formula  symmetry  case  method  formation enthalpy [eV]
Cs₂Pb₂Se₃  C2/c  Va_{Se}⁰, Se-rich growth conditions  r2SCAN+rVV10  2.5
Ni₁₅ZnGe₄  P4/mmm  Va_{Zn}⁰, Zn-rich growth conditions  r2SCAN meta-GGA  2.5
ludwigite-type Ni₅HfO₄(BO₃)₂  -  Va_{O}⁰, O-rich growth conditions  r2SCAN+U  4.9
V₄GaAlN₂  P6̄m2  Va_{Ga}⁰, Ga-rich growth conditions  r2SCAN meta-GGA  1.9
YAg2In  Fm-3m  neutral Y vacancy, Y-rich  r2SCAN meta-GGA  1.7
TlSmW₂O₈  C2/m  Va_{O}⁰, O-rich growth conditions  r2SCAN meta-GGA  5.0
HfSe3  P21/m  neutral Hf vacancy, Hf-rich  r2SCAN+rVV10  6.2
V₄Ga₂N  I4₁/amd  Va_{N}⁰, N-rich growth conditions  r2SCAN meta-GGA  2.8
Ba₂ZnTeO₆  Fm3̄m  Va_{O}⁰, O-rich growth conditions  HSE06 hybrid DFT  2.9
EuMn7O12  Im-3  neutral O vacancy, O-rich  r2SCAN meta-GGA  3.8
CdInCrS₄  Imma  Va_{Cr}⁰, Cr-rich growth conditions  r2SCAN meta-GGA  5.7
Ba₂La₂Se₅  Cmce  Va_{Ba}⁰, Ba-rich growth conditions  r2SCAN meta-GGA  6.2